First-principles data

1. V2N (P-31m), dissolved Si, rich limits set by the pure elements or spontaneous vacancies, ignoring other compounds: optB86b-vdW on r2SCAN geometries (remark: the same calculation in r2SCAN missed its lab check) equilibrium activation energy of diffusion by V vacancies, from its most stable site (V-rich) 5.05 eV, equilibrium activation energy of diffusion by V vacancies, from its most stable site (N-rich) 3.25 eV